Within rVV10, In incorporated on the Mo sublattice (site 1 of 2) in trigonal ordered MoVS1.5Te2.5 (space group P3m1) (1 of 6 replaced) is found to have a density of states N(E) averaged over approximately E_F ± 0.4 eV of 0.534 states/eV per atom, a spin polarization around the Fermi energy of -8.24 %, a total magnetization of the cell of 5.147 μB and a highest spin magnetic moment among all atomic sites of 0.955 μB.

Within r2SCAN, a (10-11)-oriented rhombohedral RuRh4 surface (space group R-3m) (9.2 Å slab) is found to have a work function φ of 4.8 eV.

Within MS-B86bl, a (001)-oriented tetragonal MgZrSb surface (space group I4/mmm) (7.4 Å slab) is found to have a work function φ of 3.3 eV.

a (010)-oriented orthorhombic TiCoAs surface (space group Pnma) (7.3 Å slab) was studied in r2SCAN+rVV10, where its density of states N(E) averaged over approximately E_F ± 0.2 eV equals 0.837 states/eV per atom.

A neutral Mo vacancy defect in tetragonal Ta2Mo (space group I4/mmm) (periodic cell with 27 atoms) was studied in r2SCAN, where its mean outward relaxation of the nearest neighbours around the defect equals -0.048 Å and its maximum host-atom displacement Δr_max equals 0.048 Å.

Sb incorporated on the S sublattice (5-fold site) in orthorhombic BaLaAgS3 (space group Cmcm) (1 of 18 replaced) was studied in TM, where its total magnetization of the cell equals 1 μB and its highest spin magnetic moment among all atomic sites equals 0.249 μB.

Within SG4, MgAgPdZn (space group Pmmm) is found to have a V/N of 15 Å³/atom.

A sheet of rhombohedral UO2F2 (space group R-3m) (3L) was studied in r2SCAN+D3(BJ), where its IP equals 9.1 eV.

Within PBEsol, tetragonal Sc2VAsO8 (space group I-4m2) is found to have a V/N of 12 Å³/atom.

rhombohedral SrAgIn2 (space group R-3m) was studied in optPBE-vdW (remark: without LO-TO splitting), where its ω_max(Γ) equals 134 cm^-1.

Nb2Co2Al (space group C2/m) was studied in PBEsol, where its density of states N(E) averaged over approximately E_F ± 0.4 eV equals 1.009 states/eV per atom.

a (100)-oriented tetragonal Pd5Ag4 surface (space group I4/mmm) (8.4 Å slab) was studied in EAM (force field), where its surface formation energy equals 1.5 J/m2.

Within r2SCAN+D3(BJ), a neutral Ag-on-Cu antisite defect (4-fold site) in tetragonal Sr2AgCu3As4 (space group P-4m2) (periodic cell with 30 atoms) is found to have a density of states N(E) averaged over approximately E_F ± 0.4 eV of 0.322 states/eV per atom.

orthorhombic BaPt2Cu2Au (space group Cccm) was studied in PET-OMAD-S (machine-learned potential), where its V/N equals 18 Å³/atom.

a (100)-oriented tetragonal MgPd5Zn2 surface (space group I4/mmm) (10.2 Å slab) was studied in PET-OMAD-S (machine-learned potential), where its surface formation energy equals 1.5 J/m2.

Within PBEsol, a (001) film of IrPt (about 8 Å thick, with Ni for the outermost Ir) is found to have a density of states N(E) averaged over approximately E_F ± 0.2 eV of 1.585 states/eV per atom.

tetragonal Sr2Cu3Se2O2 (space group I4/mmm) was studied in r2SCAN (remark: doubtful: a missing or small moment may come from starting with too little spin, or none), where its density of states N(E) averaged over approximately E_F ± 0.4 eV equals 0.271 states/eV per atom.

A sheet of monoclinic MnAsS4 (space group C2/m) (thickness 1 layer) was studied in rVV10, where its magnetic moment per atom equals 0.4 μB/atom.

Within SCAN, BeHg2PbS4 (space group P-42m) is found to have an E_onset (α = 10 μm⁻¹) of 1.760 eV, a reflectance (589 nm) of 27.45 %, a real refractive index (589 nm) of 3.142, a k (589 nm) of 0.407, a real refractive index (193 nm) of 1.976 and a k (193 nm) of 1.639.

Within r2SCAN+D3(BJ), a sheet of triclinic ScSe2 (space group P-1) (2L) is found to have an IP of 6.4 eV.

monoclinic PtPdTe2Se2 (space group P21/c) was studied in LDA (remark: doubtful: it includes the strain energy of another functional's geometry), where its formation energy from the elements equals -0.2 eV per atom.

Y substituting for La in LaCo2BP (space group I4mm) (1 in 5) was studied in r2SCAN+SOC, where its density of states N(E) averaged over approximately E_F ± 0.4 eV equals 0.549 states/eV per atom.

tetragonal Cs2IrClBr5 (space group I4mm) was studied in PBEsol, where its density of states N(E) averaged over approximately E_F ± 0.4 eV equals 0.682 states/eV per atom, its spin polarization around the Fermi energy equals -28.08 % and its highest spin magnetic moment among all atomic sites equals 0.520 μB.

Within PBEsol, a (11-20)-oriented rhombohedral Ti2Ir3Sn2 surface (space group R3m) (6.6 Å slab) is found to have a surface formation energy of 1.6 J/m2.